Pd4Au3Sn2 (C2/m), (100) surface, 8.4 Å film
functional: optPBE-vdW
work function: 4.81 eV